compound, system, functional, remark, lowest temperature of the ALD window (scanned from 50 to 400 °C) [°C]
thermal Rh ALD on Rh(111) (Rh(acac)3 + HCOOH), "doses: 10 Pa for 2 s then 100 Pa for 10 s, with 5 s purges, acac: acetylacetonate", a mean-field microkinetic model on optB88-vdW//rev-vdW-DF2 (worse than guessing on published processes), "this model missed its lab check; the model has no sink for the precursor's carbon, so any that stays limits growth", 400
"thermal ALD of Ru on Ru(0001) from Ru(C2H5)Cp(CO)2, then N2O", "doses: 10 Pa for 2 s then 100 Pa for 10 s, with 5 s purges", a mean-field microkinetic model on r²SCAN+rVV10//rev-vdW-DF2 (worse than guessing on published processes), "this model missed its lab check; the model has no sink for the precursor's carbon, so any that stays limits growth; near this end, the cycles swing, perhaps falsely, and their mean is taken", 350